DFT-PBEsol predicts that BaPd2Sn2 in P4/nmm, #129 has a volume of 23.7 Å^3/atom.
DFT-r2SCAN gives a (0 0 1)-oriented surface of Rh4InSe8 in F-43m, #216 (5.3-Å-thick slab) a work function of 5.07 eV.
HSEsol predicts that Nb substituting for Mo in D019 MoIr3 (Nb doping level: 16.7%) has an average DOS within approximately ±0.4 eV of the Fermi level of 0.433 states/eV per atom.
DFT-r2SCAN predicts that a neutral C vacancy (next to 3 Hf and 3 Zr) in Hf2ZrC3 in C2/m, #12 (calculated in a cell of 24 atoms) has an average DOS within approximately ±0.4 eV of the Fermi level of 0.193 states/eV per atom.